DFT results

iridium [Fm-3m, cubic], type A step (close-packed edge, {100}-type riser) between (111) terraces, unreconstructed, one layer high, from the vicinal (112) surface with terraces 6.3 Å wide by RPBE on rescaled PBEsol geometries (remark: the same calculation in r2SCAN+rVV10 missed its lab check) -> step formation energy per period 609 meV, step formation energy per length 221.5 meV/Å
Rh [Fm-3m], step along [010] on the (100) surface, unreconstructed, one layer high, from the vicinal (501) surface with terraces 9.4 Å wide by PBEsol (remark: the same calculation in r2SCAN+rVV10 missed its lab check) -> step formation energy per period 470 meV, step formation energy per length 124.6 meV/Å
Cu [Fm-3m], B step (close-packed, with a triangular microfacet) on the (111) surface, unreconstructed, one layer high, from the vicinal (775) surface with terraces 13.8 Å wide by LDA on rescaled PBEsol geometries (remark: the same calculation in r2SCAN+rVV10 missed its lab check) -> step formation energy per period 318 meV, step formation energy per length 127.6 meV/Å
metallic silver [Fm-3m, cubic], densely packed step exposing a triangular microfacet (step B) on the (111) facet, unreconstructed, one layer high, from the vicinal (775) surface with terraces 15.7 Å wide by RPBE on rescaled PBEsol geometries (remark: the same calculation in r2SCAN+rVV10 missed its lab check) -> step formation energy per period 151 meV, step formation energy per length 50.7 meV/Å
aluminium [Fm-3m, cubic], [011]-oriented step edge on the (100) face, unreconstructed, one layer high, from the vicinal (7 -1 1) surface with terraces 9.9 Å wide by LDA on rescaled PBEsol geometries (remark: the same calculation in r2SCAN+rVV10 missed its lab check; not converged with the slab's thickness or the k-mesh) -> step formation energy per period 119 meV, step formation energy per length 42.2 meV/Å
moly disilicide, [1-10]-oriented step edge on the (110) face, C11b structure, unreconstructed, one layer high, from the vicinal (1 1 -1) surface with terraces 7.8 Å wide, second lowest-energy edge termination in PBEsol at midway chemical potentials, whose least coordinated atom is Si with 5 neighbours, stoichiometric by LDA on rescaled PBEsol geometries (remark: the same calculation in r2SCAN+rVV10 missed its lab check) -> step formation energy per period 765 meV, step formation energy per length 170.0 meV/Å
ruthenium monoaluminide [Pm-3m, cubic], surface step running in the [010] direction on the (100) facet with aluminum termination, unreconstructed, one layer high, from the vicinal (401) surface with terraces 11.9 Å wide, second lowest-energy edge termination in PBEsol at midway chemical potentials, whose least coordinated atom is Al with 8 neighbours, with 0.5 fewer Al atoms per period than the crystal and its terraces would have by LDA on rescaled PBEsol geometries (remark: the same calculation in r2SCAN+rVV10 missed its lab check) -> step formation energy per period (chemical potentials midway between the pure elements' limits) 1196 meV, step formation energy per length (chemical potentials midway between the pure elements' limits) 404.0 meV/Å, step formation energy per period (Ru-rich, at pure Ru's chemical potential) 882 meV, step formation energy per period (Al-rich, at pure Al's chemical potential) 1510 meV
titanium(III) nitride [Fm-3m, cubic], close-packed A-type step (square microfacet) on the N-terminated (111) surface, unreconstructed, one layer high, from the vicinal (335) surface with terraces 9.5 Å wide, second lowest-energy edge termination in PBEsol at midway chemical potentials, whose least coordinated atom is Ti with 3 neighbours, with 1.3 fewer N atoms per period than the crystal and its terraces would have by r2SCAN+rVV10 on rescaled PBEsol geometries (remark: this method missed its lab check; a single point with large forces left, so relaxing it would change the energy; run without spin, though a magnetic state lies lower; the unreconstructed terrace may be unstable against steps) -> step formation energy per period (chemical potentials midway between the pure elements' limits) -213 meV, step formation energy per length (chemical potentials midway between the pure elements' limits) -71.1 meV/Å, step formation energy per period (Ti-rich, at pure Ti's chemical potential) -2940 meV, step formation energy per period (N-rich, at pure N's chemical potential) 2515 meV
molybdenum [Im-3m, cubic], [1-10]-oriented step edge on the (110) face, unreconstructed, one layer high, from the vicinal (3 3 -2) surface with terraces 4.7 Å wide by PBEsol (remark: the same calculation in r2SCAN+rVV10 missed its lab check) -> step formation energy per period 768 meV, step formation energy per length 173.7 meV/Å
nickel disilicide, open [11-2] step on the (111) surface, fluorite structure, unreconstructed, terrace ending in a whole Si-Ni-Si layer, one layer high, from the vicinal (132) surface with terraces 7.6 Å wide, second lowest-energy edge termination in PBEsol at midway chemical potentials, whose least coordinated atom is Si with 5 neighbours, with 1 more Si atom per period than the crystal and its terraces would have by RPBE on rescaled PBEsol geometries (remark: the same calculation in r2SCAN+rVV10 missed its lab check) -> step formation energy per period (chemical potentials midway between the pure elements' limits) 1095 meV, step formation energy per length (chemical potentials midway between the pure elements' limits) 163.2 meV/Å, step formation energy per period (Ni-rich, at pure Ni's chemical potential) 1329 meV, step formation energy per period (Si-rich, at pure Si's chemical potential) 861 meV
tungsten silicide, [1-11]-oriented step edge on the (110) face, C11b structure, unreconstructed, one layer high, from the vicinal (2 1 -1) surface with terraces 5.9 Å wide, lowest-energy edge termination in PBEsol at midway chemical potentials, whose least coordinated atom is Si with 5 neighbours, stoichiometric by LDA on rescaled PBEsol geometries (remark: the same calculation in r2SCAN+rVV10 missed its lab check) -> step formation energy per period 452 meV, step formation energy per length 100.4 meV/Å
cobalt metal [P6_3/mmc, hexagonal], open [1-100] step on the (0001) surface, unreconstructed, one layer high, from the vicinal (11-28) surface with terraces 4.9 Å wide, mean of two alternating steps by RPBE on rescaled PBEsol geometries (remark: the same calculation in r2SCAN+rVV10 missed its lab check) -> step formation energy per period 738 meV, step formation energy per length 169.4 meV/Å